{"formula": "BeSe", "sg": "F-43m", "case": "in tension along [100], other stresses relaxed", "xc": "DFT (r2SCAN)", "remark": "past the first instability in r2SCAN", "shortest Be-Se distance (among the unstrained crystal's neighbours, at the highest stress) [Å]": 2.63, "longest Be-Se distance (among the unstrained crystal's neighbours, at the highest stress) [Å]": 2.63}
{"formula": "reaction Hf(N(CH3)2)2Cp(NH)* → Hf(N(CH3)2)Cp(NH)* + N(CH3)2* on Hf/N-terminated HfN(100)", "xc": "harmonic transition-state theory on optB88-vdW//rev-vdW-DF2", "remark": "the same calculation in rev-vdW-DF2 missed its lab check on barriers", "log10 of the forward rate constant in s⁻¹ (200 °C)": 8.7, "log10 of the forward rate constant in s⁻¹ (300 °C)": 9.5, "log10 of the forward rate constant in s⁻¹ (400 °C)": 10.1, "log10 of the backward rate constant in s⁻¹ (300 °C, per site at unit coverages)": 4.7}
{"formula": "monoclinic ZrO₂", "sg": "#14", "case": "(Mg_Zr–Ge_Zr) defect complex, charge -1, spin 1/2, about C1 symmetry, nucleus: O with 3 Zr at 2.12 to 2.16 Å and 1 O at 2.14 Å, 2.14 Å from the atom with the most spin", "xc": "hybrid DFT (HSE06)", "remark": "this charge is never the stable one", "net p spin on the atom (in its PAW sphere) [electrons]": 0.344}
{"formula": "gaseous PtOCl", "case": "name: chlorooxoplatinum", "xc": "binary-encounter-Bethe (BEB) theory on G0W0 levels//ωB97X-D3(BJ)", "remark": "not checked against measurements; a ground state's spin is unsure; spin-contaminated", "electron-impact ionization rate coefficient (Maxwellian electrons, kT = 2 eV) [m³/s]": 2e-16, "electron-impact ionization rate coefficient (Maxwellian electrons, kT = 3 eV) [m³/s]": 1.8e-15, "electron-impact ionization rate coefficient (Maxwellian electrons, kT = 5 eV) [m³/s]": 1.3e-14, "electron-impact ionization rate coefficient (Maxwellian electrons, kT = 10 eV) [m³/s]": 7e-14}
{"formula": "InAs:Ca (F-43m, N_Ca = 2.8×10²⁰ cm⁻³, 1.56% of In sites)", "case": "periodically repeated neutral impurities, r2SCAN+rVV10 lattice of the pure host", "xc": "DFT (r2SCAN)", "remark": "not checked against measurements", "mean linear lattice strain if the cell were freed [%]": 0.115, "linear lattice strain per dopant density [Å³]": 4.12, "calculated change in the band gap from the dopants' lattice strain alone [eV]": -0.019}
{"formula": "a shorted capacitor of polar (Pca21) Hf0.5Zr0.5O2 (111) between Pt(111) electrodes", "case": "6 cation planes thick, ordered alloy, fcc Pt strained to fit the film, abrupt single-domain model, polarization counted from cubic fluorite, with 1/2 O added and 1/2 H added for each outermost cation at its top interface, polarized away from the top interface, at the interface that the polarization points away from", "xc": "r²SCAN+rVV10", "remark": "not checked against measurements; an electrode reconstructed", "areal density of contacts from the film's O to the electrode's Pt [per nm²]": 11.0, "shortest length of contacts from the film's O to the electrode's Pt [Å]": 2.00, "mean length of contacts from the film's O to the electrode's Pt [Å]": 2.19, "areal density of contacts from the film's Hf to the electrode's Pt [per nm²]": 2.2, "shortest length of contacts from the film's Hf to the electrode's Pt [Å]": 3.60, "mean length of contacts from the film's Hf to the electrode's Pt [Å]": 3.60}
{"formula": "amorphous Ru₅₀Zr₅₀ with one Ru atom replaced by Pd", "case": "arithmetic mean over sites", "xc": "DFT (r2SCAN)", "remark": "not checked against measurements; a learned potential made the glass; sites were chosen for an easy hop of the host's atom", "binding energy to a neighbouring Ru vacancy (positive if they attract) [eV]": -0.02, "barrier to hop into a neighbouring Ru vacancy [eV]": 0.82}
{"formula": "diamond cubic Si", "case": "(S_Si–Bi_Si) defect complex, total spin moment of 0 μB in the +1 charge state and 1 μB in the 0 charge state", "xc": "HISS", "remark": "it has rearranged away from the named sites; this method missed its lab check", "transition level above valence band (+1/0) [eV]": 1.33, "transition level below conduction band (+1/0) [eV]": 0.08}
{"formula": "(Sr, Mo) co-doped monoclinic HfO₂ (P21/c) with 6.25% Sr and 6.25% Mo on the cation sites", "case": "0 GPa, Hf₂₈Sr₂Mo₂O₆₄ quasirandom supercell, single configuration", "xc": "HSE06 on r²SCAN+rVV10 geometries", "remark": "not checked against measurements", "calculated band gap (counting any defect levels) [eV]": 3.0}
{"formula": "elementary step O₂* → 2O* on Rh(211) with an O precoverage of 7.5 × 10¹⁴ atoms/cm²", "case": "simulation cell of 1.07 nm² in the surface plane", "xc": "rev-vdW-DF2", "remark": "this method missed its lab check on clean surfaces' barriers; an adsorbed state may be short-lived; the layer rearranges into a higher form than its reference, and a lower one may exist; no saddle, as the path falls straight to the products", "energy of the proposed path's top above the adsorbed reactant [eV]": 0.05}
{"formula": "BN", "sg": "F-43m", "case": "interstitial Cl, charge +1, no free-carrier scattering", "xc": "r²SCAN + T-matrix and Boltzmann transport", "remark": "this method missed its lab check on dopants that give free carriers; the defect's scattering is probably a little low; may not be converged in the phonon mesh; rough, as a distortion around the defect is nearly unstable", "threshold defect concentration (lowering the lattice thermal conductivity at 300 K by 10%) [cm⁻³]": 2.1e+18, "threshold defect concentration (lowering the lattice thermal conductivity at 300 K by 50%) [cm⁻³]": 2.9e+19}
{"formula": "vacant N site near the interface of SiO₂ on both polar faces of GaN", "case": "0.7 Å into the GaN from interface 2, the N face, (000-1), of GaN against SiO2, at a site bonded to 3 Ga + 1 Si, Fermi level at the VBM of GaN, against N2 molecules", "xc": "DFT (r2SCAN)", "remark": "one site in one model; the defect moves or rebonds away from this site; includes a wider rearrangement of the stack; not checked against measurements", "formation energy (charge +3) [eV]": -0.70}
{"formula": "gallium zinc oxide (amorphous, 5 Ga per 1 Zn)", "case": "O atom (bonded to 2 Ga and 1 Zn; 2.74 Å from the defect) at an O vacancy holding two H (charge 0; as two H on metals; the missing O was bonded to 3 Ga; nearest metals Ga at 1.7 Å, Ga at 1.9 Å, Ga at 2.0 Å, Ga at 3.2 Å and Zn at 3.2 Å)", "xc": "LAK on r²SCAN geometries", "remark": "such values missed their lab check; a learned potential made the glass; includes a lasting rearrangement of the glass", "quadrupole coupling C_Q of ¹⁷O [MHz]": 6.19}
{"formula": "OH-terminated a-InGaZnO₄, reconstructed, with 0.9 Br/nm² substituted for OH", "case": "recoil ejection of Br from the surface, primary knock-on atom Br in the topmost position, 1 Br–In bond to the slab, directed along the normal toward vacuum, 1.16 nm² cell, 0 K", "xc": "PBEsol on r²SCAN geometries", "remark": "not checked against measurements; a learned potential made the glass", "frozen-atom removal energy (to take neutral Br far away with every atom frozen) [eV]": 3.74}
{"formula": "F at an N vacancy near the interface of hexagonal BN with monolayer MoS₂", "case": "1.8 Å into the h-BN from interface 1", "xc": "HSE06+D3(BJ)", "remark": "one site in one model; shallow levels aren't counted; includes a wider rearrangement of the stack; its depth differs with its charge", "stable charge with the Fermi level at the VBM of monolayer MoS2 [e]": 2, "stable charge with the Fermi level at the CBM of monolayer MoS2 [e]": 0.00}
{"formula": "monoclinic Ga₂O₃", "case": "(Hf_Ga–Fe_Ga) defect complex, most stable geometry for each charge state", "xc": "hybrid DFT (HSE06)", "remark": "the supercell may bias an open shell's anisotropy; not checked against measurements", "lowest principal value of the elastic dipole (positive if it expands the crystal) (charge 0) [eV]": 13.1, "middle principal value of the elastic dipole (positive if it expands the crystal) (charge 0) [eV]": 14.3, "highest principal value of the elastic dipole (positive if it expands the crystal) (charge 0) [eV]": 15.6}
{"formula": "surface-fluorinated wurtzite ZnO(101̄0), θ(F) = 11.9 nm⁻²", "case": "ligand transfer F* + CH3COCl → Cl* + CH3COF, which hands Cl to a top Zn atom (originally bonded to 4 F and 1 O), lateral cell area of 1.34 nm²", "xc": "HSE06-D3(BJ)//r²SCAN+rVV10", "remark": "not checked against measurements; the surface is metastable, as it has a lower form", "reaction energy (from the separated reactants to the separated products) [eV]": -0.81, "reaction energy (from the separated reactants to the adsorbed products, before desorption) [eV]": -1.07, "desorption energy of the gaseous product [eV]": 0.27}
{"formula": "Ti impurity at the Σ19 (331)/[11̄0] symmetric tilt boundary of fcc Cu", "case": "on Cu sites, solute coverage 0.9 atoms/nm²", "xc": "r²SCAN + Landauer transport", "remark": "this method missed its lab check on pure metals' clean boundaries; may not be converged", "specific resistance added to the clean boundary's [fΩ m²]": 0.136, "specific resistance [fΩ m²]": 0.391, "mean electron reflection probability [%]": 31.1, "Landauer conductance per area [×10¹⁵ S/m²]": 0.7963}
{"formula": "extra Mo atom in ordinary-density amorphous SiO₂ built by bond switching", "case": "averaged over the lowest-energy site in each cell", "xc": "DFT (r2SCAN)", "remark": "not checked against measurements; the glass is a bond-switching model", "transition level above valence band (+2/+1) [eV]": 2.35, "transition level above valence band (+1/0) [eV]": 3.74}
{"formula": "the gas-phase protolysis WH3(O)Cl + H2 → WH4(O) + HCl", "xc": "ωB97M-V//ωB97X-D3(BJ)", "remark": "this method missed its lab check on transition metals' reaction enthalpies", "reaction enthalpy at 298 K [kJ/mol]": 179.4, "Gibbs energy of reaction at 100 °C and 1 bar [kJ/mol]": 169.3, "Gibbs energy of reaction at 200 °C and 1 bar [kJ/mol]": 166.8, "Gibbs energy of reaction at 300 °C and 1 bar [kJ/mol]": 164.6, "Gibbs energy of reaction at 400 °C and 1 bar [kJ/mol]": 162.4}
{"formula": "(111)-oriented BaF₂ surface", "case": "reaction Ba* + F* + H(Me2amd)(g) → Ba(Me2amd)* + HF(g) (Me2amd = N,N'-dimethylacetamidinate) at a top Ba atom (originally bonded to 7 F), lateral cell area of 1.48 nm²", "xc": "r²SCAN+rVV10", "remark": "not checked against measurements", "reaction energy of the ligand's uptake [eV]": 1.31}
{"formula": "aqueous complexation reaction [Ir(H₂O)₆]3+ + C₆H₅N₃ = [Ir(C₆H₅N₃)(H₂O)₅]3+ + H₂O", "case": "ligand, in any protonation state: benzotriazole", "xc": "LC-ωPBE-D3(BJ)/SMD//B3LYP-D4 with no outer waters", "remark": "the same calculation in ωB97M-V/SMD missed its lab check; the method's mean absolute error on like measurements is 10.4 log units", "log10 of the binding constant at 25 °C": 11.1}
{"formula": "bare monoclinic WO₃(001)", "case": "reaction WF6 → WF5* + F* (dissociative adsorption), 1.08 nm² slab cell", "xc": "ωB97M-V//r²SCAN+rVV10", "remark": "r2SCAN+rVV10 missed its lab check on barriers", "activation barrier (from the adsorbed state) [eV]": 0.52, "transition-state energy (relative to the separated reactants) [eV]": -0.12, "reverse barrier [eV]": 0.34, "overall barrier (largest rise from any state to a later one) [eV]": 0.52}
{"formula": "stibnite Sb₂S₃", "sg": "#62", "case": "Arᵢ center, Δμ_i = 0 for all elements, relative to the elemental phases", "xc": "r²SCAN+rVV10 with HSE06 band edges", "remark": "a lower state may be missing; not converged with the cell's size; not checked against measurements", "formation energy with Fermi level in mid gap [eV]": 1.78, "most stable charge with Fermi level in mid gap [e]": 0.00}
{"formula": "amorphous indium gallium zinc oxide with an atomic ratio of In:Ga:Zn = 1:2:1", "case": "Zn atom (bonded to 5 O at 1.93 to 2.18 Å), pristine, quenched model 8", "xc": "r²SCAN with semicore states", "remark": "such values missed their lab check; a learned potential made the glass", "quadrupole coupling C_Q of ⁶⁷Zn [MHz]": -18.1}
{"formula": "centrosymmetric orthorhombic (Pbcn) HfO₂ with Sc dopants on 6.25% and P dopants on 6.25% of the metal sites", "case": "0 GPa, Hf₂₈Sc₂P₂O₆₄ quasirandom supercell, single configuration", "xc": "r²SCAN+rVV10", "volume per cation site [Å³]": 34.99}
{"formula": "splitting of Zn(C₂H₅)₂* into Zn(C₂H₅)* and C₂H₅* on the (110) face of molybdenum with preadsorbed fluorine at 10.7 × 10¹⁴ cm⁻²", "case": "simulation cell of 1.12 nm² in the surface plane", "xc": "harmonic transition-state theory on rev-vdW-DF2", "remark": "this method missed its lab check on clean surfaces' barriers; the layer rearranges into a higher form than its reference, and a lower one may exist; an adsorbed state may be short-lived; the layer has a lower arrangement that the search missed; no saddle, as the path falls straight to the products; may be too fast, as any rise to the separated fragments isn't counted", "log10 of the forward rate constant in s⁻¹ (200 °C)": 9.9, "log10 of the forward rate constant in s⁻¹ (300 °C)": 10.3, "log10 of the forward rate constant in s⁻¹ (400 °C)": 10.6}
{"formula": "wurtzite GaN", "sg": "#186", "case": "(Cd_Ga–B_Ga) defect complex, most stable geometry for each charge state", "xc": "HSEsol", "remark": "not checked against measurements", "lowest principal value of the elastic dipole (positive if it expands the crystal) (charge -1, Fermi level at the valence band top) [eV]": -8.9, "middle principal value of the elastic dipole (positive if it expands the crystal) (charge -1, Fermi level at the valence band top) [eV]": -5.4, "highest principal value of the elastic dipole (positive if it expands the crystal) (charge -1, Fermi level at the valence band top) [eV]": -5.2}
{"formula": "reaction Ir(cod)(Cp)* → Ir(cyclo[CCH2CH2CHCHCH2CH2CH])(Cp)* + H* on Ir(111) precovered with 1.2 (Cp) per nm²", "case": "1.61 nm² cell, cod: 1,5-cyclooctadiene", "xc": "r²SCAN+rVV10//rev-vdW-DF2", "remark": "the same calculation in rev-vdW-DF2 missed its lab check on clean surfaces' barriers", "activation barrier from the adsorbed reactant [eV]": 0.62}
{"formula": "GeS₂ glass", "case": "reaction S-S + H2O → S-OH + H-S of one molecule with one S-S bond, single bond picked as typical, 2.06 Å, attacked S with S/Ge neighbour counts 1/1, leaving S with S/Ge counts 1/1, angle 102° to the bond", "xc": "r²SCAN on r²SCAN+rVV10 geometries", "remark": "the same calculation in r2SCAN+rVV10 missed its lab check on reaction energies; a learned potential made the glass", "reaction energy (from the free gas and the empty glass, negative if favourable) [eV]": 0.83}
{"formula": "pristine (0001) facet of Ru", "case": "ordered monolayer of C6H6O (R-OH → RO* + ½ H2, R = phenyl)", "xc": "r²SCAN+rVV10 on rev-vdW-DF2 geometries", "remark": "this kind of calculation missed its lab check; at one density or more, a ring has leant over, and binds through its carbons", "packing density with the lowest energy per molecule (out of 3.17, 3.97 and 4.54) [molecules/nm²]": 3.97}
{"formula": "Cr₃Si", "sg": "#223", "case": "chemical (antisite) disorder, chemical long-range order 0.75 (1 ordered, 0 random), started with aligned moments, static atoms, averaged over all directions", "xc": "r²SCAN + Kubo-Greenwood on PBEsol geometries", "remark": "not checked against measurements; some moments ended antiparallel, which may not be the lowest order; this functional tends to overestimate metals' moments", "residual resistivity of one spin channel alone (spin parallel to the starting moments) [μΩ cm]": 210, "residual resistivity of one spin channel alone (spin antiparallel to the starting moments) [μΩ cm]": 200}